Compound	System	Method	Remark	Result
α-aluminum oxide	Tc dopant on an Al site (Tc_Al), charge +3, spin 1/2, about C1 symmetry, nucleus: Al with 6 O at 1.81 to 2.08 Å, 3.61 Å from the atom with the most spin	HSE06	-	quadrupole coupling eQVzz/h of ²⁷Al 4.69 MHz; field-gradient asymmetry η 0.12; net spin on the atom (in its Voronoi cell) 0.004 electrons; net s spin on the atom (in its PAW sphere) 0.001 electrons; net p spin on the atom (in its PAW sphere) 0.001 electrons; net d spin on the atom (in its PAW sphere) 0.001 electrons
w-aluminum nitride	S–B defect pair (S_N–B_Al), charge 0, spin 1/2, about Cs symmetry, nucleus: Al with 4 N at 1.90 to 1.93 Å, 3.12 Å from the atom with the most spin, mean of 2 alike	HSE06	this charge is never the stable one; the sign means little, as η is near 1	quadrupole coupling eQVzz/h of ²⁷Al -1.51 MHz; field-gradient asymmetry η 0.98